Q: What does MACE-MPA-0 (machine-learned potential) give for BiAlSe3 in R3c, No. 161?
A: The lowest q = 0 optical phonon frequency ν_opt (minus sign if imaginary) is 39.59 1/cm.

Q: What does PBE+D3(BJ) give for ordered WSe1.75Te0.25 in P3m1, No. 156 (-4.5% biaxial strain in the (0001) plane)?
A: The lattice parameter along the a axis is 3.158 angstrom, the lattice constant c is 26.30 angstrom, the ρ_calc is 10.35 g/cc, the avg. NN distance rNN is 2.530 angstrom, the minimum distance from Se to its nearest neighbors is 2.509 angstrom and the longest Se bond length in the first coordination shell is 2.517 angstrom.

Task: estimate the r2SCAN result for AlGaO3 in R3c, No. 161 (+3.6% biaxial strain in the (0001) plane, other dimensions held).
Answer: conduction-band effective mass 0.32 m0

Q: What does PBE give for an isolated sheet of LaLuGeI2 (-1.2% biaxial strain in its plane) (remark: doubtful)?
A: The electron affinity (EA) is 4.2 eV.

Q: What does PBEsol give for an isolated sheet of InTe (on the lattice of InSe)?
A: The valence band maximum below the vacuum level is 4.8 eV.

Task: estimate the PBEsol result for HfTiNb2N4 in P2/m, No. 10 (-1% uniaxial strain along [010]).
Answer: cell volume per atom 10 Å3/atom

Task: estimate the PBE+U result for K3Fe2F7 in I4/mmm, No. 139.
Answer: lattice parameter along the a axis 4.241 angstrom and lattice constant c 21.20 angstrom
When it is measured, a = 4.13, c = 21.15 Å (Sr3Ti2O7 type).

Task: estimate the GFN1-xTB (tight binding) result for corundum-type Ga2O3 (+2% biaxial strain in the (0001) plane, other dimensions held).
Answer: E(ε) − E(0) 8.863 meV per atom and avg. in-plane stress (+ = tension) 6.498 GPa

Q: What does SCAN give for Al3PBiSb in P3m1, No. 156?
A: The cell volume per atom is 27 Å3/atom.

Task: estimate the r2SCAN result for BaMoS4 in I41/a, No. 88 (-2% uniaxial strain along [001]).
Answer: conduction-band effective mass 1.24 m0

Q: What does PBEsol give for Cd2Sn3O8 in C2/m (remark: doubtful)?
A: The direction-averaged hole mass mh (harmonic mean) is 2.715 m0.

Task: estimate the PBEsol result for WMoC in P3m1, No. 156 (-1.5% uniaxial strain along [1-100]).
Answer: density of states N(E) averaged over approximately EF ± 0.2 eV 0.467 states/eV per atom, average band velocity magnitude at EF 6.596 10⁵ m/s, E(ε) − E(0) 4.103 meV per atom and uniaxial normal stress (compression negative) -6.607 GPa

Q: What does PBE give for TaNiGe in P4/nmm, No. 129?
A: The enthalpy of formation is -0.1 eV atom⁻¹.

Task: estimate the SevenNet-0+D3(BJ) (machine-learned potential) result for CuAg2TeS3I in Cm.
Answer: arithmetic mean of the Voigt and Reuss shear moduli 5.63 GPa and polycrystalline Young's modulus (Hill) 16.08 GPa

Task: estimate the PBE result for CrAl3O6 in R3.
Answer: cell volume per atom 9 Å3/atom

Q: What does LDA give for orthorhombic GeS in Pnma (+3.6% biaxial strain in the (100) plane, other dimensions held) (remark: without LO-TO splitting)?
A: The highest phonon wavenumber at q = 0 (without LO–TO splitting) is 312 1/cm.